* diamond cubic Si (Fd-3m, No. 227), Ru in an interstitial position, charge +1, spin 1/2, about D2d symmetry, nucleus: Si with 4 Si at 2.36 Å, 6.11 Å from the atom with the most spin, mean of 8 alike: PBEsol on HSE06 geometries (remark: the isotropic part lacks core polarization) isotropic ²⁹Si hyperfine coupling a -1.62 MHz, axial ²⁹Si hyperfine coupling b (A∥ = a + 2b) -0.91 MHz
* alpha-quartz SiO2, C-on-O substitution next to a C-on-Si substitution, charge +1, spin 1/2, about C1 symmetry, nucleus: Si with 3 O at 1.60 to 1.62 Å and 1 C at 1.93 Å, 1.93 Å from the atom with the most spin: PBEsol on HSE06 geometries (remark: the isotropic part lacks core polarization) isotropic ²⁹Si hyperfine coupling a 33.5 MHz, axial ²⁹Si hyperfine coupling b (A∥ = a + 2b) 1.20 MHz
* 4H-SiC, F in an interstitial position next to F in an interstitial position, 4H polytype, charge -1, spin 1/2, about Cs symmetry, nucleus: Si with 4 C at 1.85 to 1.89 Å, 4.41 Å from the atom with the most spin: DD-PBE0 on HSE06 geometries (remark: this charge is never the stable one; the isotropic part lacks core polarization) isotropic ²⁹Si hyperfine coupling a -7.95 MHz, axial ²⁹Si hyperfine coupling b (A∥ = a + 2b) -1.16 MHz
* β-Si3N4, Ge-on-Si substitution next to O in an interstitial position, charge -1, spin 1/2, about C1 symmetry, nucleus: Si with 4 N at 1.72 to 1.75 Å, 2.98 Å from the atom with the most spin: DD-PBE0 on HSE06 geometries (remark: this charge is never the stable one; the isotropic part lacks core polarization) isotropic ²⁹Si hyperfine coupling a 1.30 MHz, axial ²⁹Si hyperfine coupling b (A∥ = a + 2b) -0.59 MHz
* sinoite (Si2N2O), oxygen divacancy, charge -1, spin 1/2, about Cs symmetry, nucleus: Si with 3 N at 1.76 to 1.80 Å and 1 Si at 2.44 Å, 2.85 Å from the atom with the most spin, mean of 2 alike: DD-PBE0 on HSE06 geometries (remark: the isotropic part lacks core polarization) isotropic ²⁹Si hyperfine coupling a -8.96 MHz, axial ²⁹Si hyperfine coupling b (A∥ = a + 2b) -7.84 MHz
* zinc-blende SiGe (F-43m), interstitial C, an ordered alloy, charge -1, spin 1/2, about Cs symmetry, nucleus: Si with 4 Ge at 2.40 to 2.49 Å, 5.86 Å from the atom with the most spin: r2SCAN on HSE06 geometries (remark: the isotropic part lacks core polarization) isotropic ²⁹Si hyperfine coupling a -80.8 MHz, axial ²⁹Si hyperfine coupling b (A∥ = a + 2b) -5.06 MHz